First-principles data

gas-phase reaction [Mg(vinyl)2]2 → 2 Mg(vinyl)2 by a collision-limit estimate on ωB97M-V//PBE0-D3(BJ) (remark: not checked against measurements) -> common logarithm of an upper bound on the high-pressure-limit rate constant in s⁻¹ at 200 °C 4.6, common logarithm of an upper bound on the high-pressure-limit rate constant in s⁻¹ at 300 °C 7.2, common logarithm of an upper bound on the high-pressure-limit rate constant in s⁻¹ at 400 °C 9.1
amorphous In-Ga-Zn-O (In:Ga:Zn = 4:1:1), In atom (bonded to 5 O; to 6 O without the defect; 2.77 Å from the defect) at an O vacancy (charge +2; the missing O was bonded to 3 In and 1 Ga; nearest metals Ga at 1.6 Å, In at 2.1 Å, In at 2.5 Å, In at 2.8 Å and In at 3.3 Å) by LAK on r2SCAN geometries (remark: such values missed their lab check, which had only other elements; a learned potential made the glass) -> C_Q(¹¹⁵In) -121 MHz